## rhombohedral S<sub>6</sub>Sc<sub>2</sub>Ta<sub>3</sub> in #155
PET-MAD-S 1.6 (machine-learned potential) results
shear modulus (Hill average): 80.00 GPa
Young's modulus (Hill average): 193.4 GPa
elastic constant C11: 200.6 GPa
elastic constant C12: 53.53 GPa
elastic constant C13: 63.68 GPa
elastic constant C33: 237.6 GPa

## In3Al3P2Sb3As in P1
MACE-MPA-0 (machine-learned potential) results
shear modulus (Hill average): 25.09 GPa
Young's modulus (Hill average): 65.76 GPa
Poisson's ratio (Hill average): 0.311
Vickers hardness (empirical estimate): 3.788 GPa
longitudinal speed of sound in a polycrystal: 4.482 km/s
transverse speed of sound in a polycrystal: 2.348 km/s

## tetragonal Cu<sub>3</sub>NbSe<sub>4</sub> in #121
GGA-PBEsol results
shear modulus (Hill average): 11.64 GPa
Young's modulus (Hill average): 33.22 GPa
elastic constant C11: 88.02 GPa
elastic constant C12: 73.23 GPa
elastic constant C13: 68.08 GPa

## rhombohedral Lu<sub>2</sub>NiO<sub>6</sub>V in #148
MACE-MPA-0 (machine-learned potential) results
shear modulus (Hill average): 55.30 GPa
Young's modulus (Hill average): 146.6 GPa
elastic constant C11: 273.6 GPa
elastic constant C12: 140.4 GPa
elastic constant C13: 83.96 GPa
elastic constant C33: 164.8 GPa

## HfNbSi4C6 in Cm
MACE-MPA-0 (machine-learned potential) results
shear modulus (Hill average): 68.45 GPa
Young's modulus (Hill average): 179.3 GPa
Poisson's ratio (Hill average): 0.310
longitudinal speed of sound in a polycrystal: 6.846 km/s
transverse speed of sound in a polycrystal: 3.595 km/s
elastic Debye temperature: 524.2 K

## tetragonal Cu<sub>2</sub>GaMn in #123
MACE-MPA-0 (machine-learned potential) results
remark: not the ground state
shear modulus (Hill average): 44.11 GPa
Young's modulus (Hill average): 117.3 GPa
energy relative to the Fm-3m structure: -16.22 meV/atom
Poisson's ratio (Hill average): 0.330
longitudinal speed of sound in a polycrystal: 4.663 km/s
transverse speed of sound in a polycrystal: 2.350 km/s

## orthorhombic AlCu<sub>3</sub>Pt<sub>2</sub>TaTi in #25
EAM (force field) results
remark: doubtful: it relaxed to a cell whose proportions differ from the given one's by over 8%
shear modulus (Hill average): 41.09 GPa
Young's modulus (Hill average): 113.1 GPa
Poisson's ratio (Hill average): 0.376
longitudinal speed of sound in a polycrystal: 4.112 km/s
transverse speed of sound in a polycrystal: 1.831 km/s
elastic Debye temperature: 254.2 K

## tetragonal LaLi<sub>2</sub>S<sub>4</sub>Y in #119
GGA-PBEsol results
shear modulus (Hill average): 27.99 GPa
Young's modulus (Hill average): 71.38 GPa
elastic constant C11: 138.0 GPa
elastic constant C12: 41.60 GPa
elastic constant C13: 28.56 GPa